According to PBE0-D3(BJ), the gas-phase reaction CCl → C + Cl has a d_reactant(C-Cl), leaving ligand of 1.644 Å, a total WMBO to the leaving ligand of 1.67, an inverse compliance constant of the breaking bond of 416 N/m, a QTAIM charge of the leaving ligand in the reactant of -0.16 e and a vertical electronic dissociation energy (unrelaxed fragments) of 425 kJ mol⁻¹.